First-principles data

1. TiOF2 in P6mm, #183, element: K: derived from the filling of voids (a learned potential's choice of filling) specific capacity Q at full K insertion 78 mAh/g